First-principles data

Within DFT-r2SCAN, Zr$_3$Sc$_3$Rh$_4$In$_6$ intermetallic (#38) (at 16 GPa) is found to have a density of states within about 0.4 eV of the Fermi level of 0.510 states/eV per atom. Within DFT-r2SCAN, CaCu2Ga (R-3m) (on the lattice of CaCu2Al) is found to have a bulk modulus of 59 GPa. MnCoNi$_{14}$ intermetallic (#38) was studied in DFT-r2SCAN, where its density equals 9.056 g/cm³, its mean distance to the nearest neighbour equals 2.458 Å, its lattice constant a equals 8.097 Å, its lattice constant b equals 4.945 Å, its lattice constant c equals 8.570 Å and its mean distance from the Mn site to its 12 nearest neighbours equals 2.482 Å. Cd$_4$GeSiO$_8$ (#10) was studied in DFT-PBEsol, where its mean electron mass equals 0.17 m_e. Pt$_4$NiCu$_5$ intermetallic (#123) was studied in EAM (force field) (remark: doubtful: it relaxed to a cell whose proportions differ from the given one's by over 8%), where its elastic constant C44 equals 80.80 GPa, its Poisson's ratio (Hill average) equals 0.367, its longitudinal speed of sound in a polycrystal equals 3.986 km/s, its transverse speed of sound in a polycrystal equals 1.827 km/s and its elastic Debye temperature equals 264.2 K. Within DFT-HSE06, the yttrium nickel germanide Y$_6$NiGe$_2$ (#189) is found to have a density of states within about 0.2 eV of the Fermi level of 1.020 states/eV per atom. Ti$_2$NbMo$_5$ intermetallic (#139) was studied in DFT-PBEsol, where its density of states within about 0.4 eV of the Fermi level equals 0.965 states/eV per atom. Within DFT (LDA), rock-salt BeO is found to have a mean electron mass of 0.44 m_e. Within DFT (LDA), the strontium vanadium oxide SrV$_2$O$_5$ (#59) is found to have a largest spin moment on one atom of 0.820 μB. Within DFT-r2SCAN, Ge$_4$SeTe$_3$ (#8) ((001) biaxial strain, ε = -2.4%) is found to have a theoretical smallest direct gap of 0.770 eV. Within DFT-r2SCAN, AgIn$_5$ intermetallic (#65) ((100) biaxial strain, ε = +1.6%) is found to have a density of states within about 0.2 eV of the Fermi level of 0.413 states/eV per atom, an energy relative to the unstrained cell of 2.542 meV/atom and a mean in-plane stress, positive in tension of 0.910 GPa. CI$_4$ (#121) (ε_[110] = +1.6%, uniaxial) was studied in r2SCAN+D3(BJ), where its volume equals 38 Å³/atom. V2ZrPd4Ge2Si2 (Immm) was studied in DFT-HSE06, where its theoretical band gap equals 0.0 eV. C12H8AgN5Te3 (C2) was studied in DFT-r2SCAN, where its hole mass (harmonic mean over directions) equals 0.673 m_e. Within DFT-PBEsol, the potassium sodium iodide KNa$_3$I$_4$ (#65) is found to have a shear modulus (Hill average) of 8.10 GPa, a Young's modulus (Hill average) of 20.76 GPa, a Poisson's ratio (Hill average) of 0.282, a longitudinal speed of sound in a polycrystal of 2.714 km/s and a transverse speed of sound in a polycrystal of 1.496 km/s. Within rMS-RPBEl, C$_{17}$H$_{10}$N$_5$O$_8$Se$_4$ (#2) (using the C$_{17}$H$_{10}$N$_5$O$_8$S$_4$ cell parameters) is found to have a hole mass (harmonic mean over directions) of 1.880 m_e. In4GaScN6 (P3) was studied in DFT-r2SCAN, where its density equals 6.205 g/cm³, its mean distance to the nearest neighbour equals 2.062 Å, its lattice constant a equals 6.042 Å, its lattice constant c equals 5.571 Å and its mean distance from the Sc site to its 4 nearest neighbours equals 2.121 Å. Within DFT-r2SCAN, MoRh$_3$Al$_2$ intermetallic (#123) (ε_[001] = -1.5%, uniaxial) is found to have a mean transverse strain of 0.455 %. Within HISS, InCrFCl$_2$ (#123) (uud spin arrangement) is found to have a net moment of 0.3 μB/atom. Pb2RuTaO6 (P4/mmm) (at 15 GPa) was studied in HSEsol, where its theoretical band gap equals 0.0 eV. the molybdenum iridium silicide MoIr$_3$Si$_5$ (#156) was studied in r2SCAN+rVV10, where its density of states within about 0.2 eV of the Fermi level equals 0.138 states/eV per atom. TiZr$_2$SSe$_5$ (#156) was studied in DFT (LDA) (remark: doubtful: it includes the strain energy of another functional's geometry), where its energy of formation equals -1.3 eV/atom. Within DFT-r2SCAN, RuCo2Ni2Si10 (R3m) (+2.4% uniaxial strain along [0001]) is found to have a volume of 13 Å³/atom. Within DFT-r2SCAN, L12-ordered CrPt$_3$ is found to have a bulk modulus of 236 GPa.